Computed values

According to HSE06 hybrid DFT, a P dopant on a Te site (P$_{\mathrm{Te}}$) (site 1 of 2) in BiSc$_5$Te$_4$ in C2/m, monoclinic (1 in every 12 substituted) has a ΔE$_{sub}$ of -2.0 eV. According to DFT (PBEsol), the neutral Pd vacancy (V$_{\mathrm{Pd}}$) in CuHfPd$_2$ in P4/mmm, tetragonal (periodic cell with 32 atoms) has a DOS within ~0.4 eV of E$_F$ of 0.353 states/eV per atom.